Calculated properties

GLLB-SC gives the (010) surface of Ga₃P₂As (space group Imm2) (5.8 Å thick) a computed band gap E_g of 0.70 eV.
HSEsol predicts that the (112̄0) surface of bismuth antimonide (space group R3m) (8.9 Å thick) has a computed band gap E_g of 0.31 eV.